First-principles data

1. PbLa<sub>2</sub>Nb<sub>2</sub>O<sub>9</sub> in I4/mmm, tetragonal: HSE06 mass density 6.915 g/cc, mean nearest-neighbour distance 2.110 angstrom, unit-cell edge length a 3.949 angstrom, c 25.10 angstrom, average nearest-neighbor distance at the 12-coordinate Pb site 2.793 angstrom
2. Co<sub>2</sub>Pd<sub>2</sub>Si in Cmmm, orthorhombic: r²SCAN mass density 8.673 g/cc, mean nearest-neighbour distance 2.381 angstrom, unit-cell edge length a 3.631 angstrom, b lattice parameter 9.568 angstrom, c 3.954 angstrom, average nearest-neighbor distance at the 11-coordinate Co site 2.639 angstrom
3. In4NSb3 in R3m: r²SCAN mass density 5.793 g/cc, mean nearest-neighbour distance 2.587 angstrom, unit-cell edge length a 4.376 angstrom, c 43.48 angstrom, average nearest-neighbor distance at the 4-coordinate N site 2.460 angstrom
4. Zn<sub>2</sub>Co in C2/m, monoclinic: r²SCAN mass density 8.592 g/cc, mean nearest-neighbour distance 2.458 angstrom, unit-cell edge length a 9.496 angstrom, b lattice parameter 2.848 angstrom, c 2.841 angstrom, lattice parameter β (conventional cell) 107.4 deg
5. MgHg2S3 in Cc: r²SCAN mass density 5.809 g/cc, mean nearest-neighbour distance 2.486 angstrom, unit-cell edge length a 7.142 angstrom, b lattice parameter 12.37 angstrom, c 7.166 angstrom, lattice parameter β (conventional cell) 109.6 deg
6. CrGa<sub>2</sub>As<sub>2</sub> in Ibam, orthorhombic: PBEsol mass density 6.669 g/cc, mean nearest-neighbour distance 2.497 angstrom, unit-cell edge length a 5.589 angstrom, b lattice parameter 11.01 angstrom, c 5.526 angstrom, average nearest-neighbor distance at the 8-coordinate As site 2.703 angstrom
7. B2Al4N3As3 in Cm: r²SCAN mass density 3.666 g/cc, mean nearest-neighbour distance 1.895 angstrom, unit-cell edge length a 14.07 angstrom, b lattice parameter 3.314 angstrom, c 7.835 angstrom, lattice parameter β (conventional cell) 100.6 deg
8. Ca<sub>2</sub>LaPt<sub>2</sub>PdGa<sub>3</sub> in Amm2, orthorhombic, at p = 9 GPa: r²SCAN mass density 9.084 g/cc, mean nearest-neighbour distance 2.701 angstrom, shortest Ca–neighbor distance in the first coordination shell 2.874 angstrom, d<sub>max</sub> from Ca to its first coordination shell 3.211 angstrom, ΔV/V -8.292 %
9. YMn2PbSi in I4mm: PBEsol (remark: not the ground state) mass density 8.021 g/cc, mean nearest-neighbour distance 2.530 angstrom, unit-cell edge length a 3.929 angstrom, c 11.64 angstrom, average nearest-neighbor distance at the 5-coordinate Pb site 2.681 angstrom
10. MnGe2 in I4/mcm: PBEsol mass density 7.862 g/cc, mean nearest-neighbour distance 2.509 angstrom, unit-cell edge length a 5.854 angstrom, c 4.936 angstrom, average nearest-neighbor distance at the 15-coordinate Ge site 2.889 angstrom
11. beta-W-type Nb<sub>3</sub>In, uniaxial [110] strain of +0.75%: r²SCAN mass density 8.757 g/cc, mean nearest-neighbour distance 2.725 angstrom, shortest In–neighbor distance in the first coordination shell 2.952 angstrom, d<sub>max</sub> from In to its first coordination shell 2.977 angstrom, mean ε<sub>trans</sub> -0.453 %
12. Cs<sub>2</sub>ZnI<sub>4</sub> in P2<sub>1</sub>/m, monoclinic: PBEsol mass density 4.400 g/cc, mean nearest-neighbour distance 2.949 angstrom, unit-cell edge length a 7.697 angstrom, b lattice parameter 8.113 angstrom, c 10.77 angstrom, lattice parameter β (conventional cell) 109.7 deg
13. Ti3Ir in Immm: r²SCAN mass density 8.949 g/cc, mean nearest-neighbour distance 2.671 angstrom, unit-cell edge length a 3.075 angstrom, b lattice parameter 4.439 angstrom, c 9.131 angstrom, minimum nearest-neighbour distance for Ir 2.662 angstrom
14. FeAu<sub>3</sub>C<sub>6</sub>N<sub>6</sub> in P-31m, trigonal: PBEsol mass density 5.325 g/cc, mean nearest-neighbour distance 1.362 angstrom, unit-cell edge length a 6.182 angstrom, c 7.566 angstrom, average nearest-neighbor distance at the 2-coordinate Au site 1.951 angstrom
15. K<sub>2</sub>Li<sub>2</sub>HfS<sub>4</sub> in C2/m, monoclinic: HSE06 mass density 3.432 g/cc, mean nearest-neighbour distance 2.567 angstrom, unit-cell edge length a 14.34 angstrom, b lattice parameter 3.865 angstrom, c 7.420 angstrom, lattice parameter β (conventional cell) 110.2 deg
16. Mo2P3 in C2/m: r²SCAN mass density 6.093 g/cc, mean nearest-neighbour distance 2.378 angstrom, unit-cell edge length a 12.78 angstrom, b lattice parameter 3.181 angstrom, c 9.296 angstrom, lattice parameter β (conventional cell) 124.8 deg